Calculated properties

When TiMoSi (space group Fmmm) is calculated with DFT-PBEsol, the calculated band-gap energy is 0.00 eV.
We ran AM05 on ZrO$_{2}$ (space group C2/m) and found that its calculated band-gap energy is 4.38 eV. In the lab, ZrO2 (phase not stated) shows a band gap of 5.8 eV.
We ran PBE0 on RbHS (space group I4mm) and found that its calculated band-gap energy is 4.62 eV.
When WV$_{3}$Si$_{3}$Ge (space group Pm) is calculated with DFT-HSE06, the calculated band-gap energy is 0.00 eV.
We ran DFT-HSE06 on AlN (space group P4$_{2}$/mnm) (+3% uniaxial strain along [110], other dimensions held) and found that its calculated band-gap energy is 4.99 eV. In the lab, unstrained AlN (2H, P63mc) shows a band gap of 6.05 eV (direct).
We ran DFT-HSE06 on WCo (space group Pmma) and found that its calculated band-gap energy is 0.00 eV.
When Zr$_{3}$PdAl$_{3}$Ge$_{2}$ (space group P-62m) is calculated with DFT-HSE06, the calculated band-gap energy is 0.00 eV.
When RbBrF$_{2}$ (space group P6$_{3}$/mmc) (-2% biaxial strain in the (0001) plane) is calculated with HISS, the calculated band-gap energy is 5.42 eV.
When CoAgSn$_{4}$ (space group P4/mmm) (on the lattice of CoCuSn4) is calculated with HSE03, the calculated band-gap energy is 0.00 eV.
When Hf2ZrWN4 (space group P3m1) is calculated with HSE12, the calculated band-gap energy is 0.00 eV.
When MgZrPtAg (space group F-43m) is calculated with HISS+SOC, the calculated band-gap energy is 0.00 eV.
When Co$_{4}$HfNbSi$_{4}$ (space group Cmmm) (+2.4% uniaxial strain along [100]) is calculated with DFT-HSE06, the calculated band-gap energy is 0.00 eV.